Simulation summary

| Compound | Space group | System | Method | Remark | Result | lab value |
|---|---|---|---|---|---|---|
| K$_{2}$TaAsO$_{6}$ | Fm$\bar{3}$m | - | PBEsol | doubtful | hole effective mass m$_{h}$* harmonically averaged over directions 1.335 m₀ | - |
| Si$_{3}$Se$_{2}$O$_{4}$ | C2 | - | PBE | - | hole effective mass m$_{h}$* harmonically averaged over directions 1.356 m₀ | - |
| silica (SiO$_{2}$) | Cc | [010] axis strained uniaxially by -3.6% | r2SCAN | doubtful | hole effective mass m$_{h}$* harmonically averaged over directions 2.566 m₀ | - |
| Al$_{3}$PAs$_{2}$ | Imm2 | same cell size and shape as Ga$_{3}$PAs$_{2}$ | PBE | - | hole effective mass m$_{h}$* harmonically averaged over directions 0.265 m₀ | - |
| 2H-SiC | P63mc | -1.2% biaxial strain in the (10-10) plane | PBEsol | - | hole effective mass m$_{h}$* harmonically averaged over directions 0.754 m₀; strain energy E$_{s}$ 5.304 meV/atom; average in-plane stress (tensile positive) -6.894 GPa | SiC (6H, P63mc): hole mass = 1 m_e (p-type, Hall measurements) |
| Sn2S3Se | Pmc21 | - | PBE+D3(BJ) | doubtful | hole effective mass m$_{h}$* harmonically averaged over directions 0.820 m₀ | - |
| K$_{2}$SnGeBr$_{6}$ | Pm | - | PBEsol | doubtful | hole effective mass m$_{h}$* harmonically averaged over directions 0.506 m₀ | - |
| W$_{4}$S$_{5}$Se$_{3}$ | P3m1 | (0001)-plane biaxial strain: -3% | PBE+D3(BJ) | - | hole effective mass m$_{h}$* harmonically averaged over directions 1.382 m₀; strain energy E$_{s}$ 30.26 meV/atom; average in-plane stress (tensile positive) -9.251 GPa | - |
| MgHgZnTe$_{3}$ | Imm2 | [010] axis strained uniaxially by +2% | PBEsol | - | hole effective mass m$_{h}$* harmonically averaged over directions 0.165 m₀; strain energy E$_{s}$ 1.661 meV/atom; stress along the uniaxial loading direction (positive for tension) 0.864 GPa | - |
| Sb$_{2}$CO$_{5}$ | Imm2 | under 3 GPa | PBE+D3(BJ) | - | hole effective mass m$_{h}$* harmonically averaged over directions 1.369 m₀ | - |
| ScB$_{5}$N$_{6}$ | Cm | - | LDA | - | hole effective mass m$_{h}$* harmonically averaged over directions 1.950 m₀ | - |
| BaSrHfTiO6 | Pmm2 | - | PW91 | doubtful | hole effective mass m$_{h}$* harmonically averaged over directions 1.205 m₀ | - |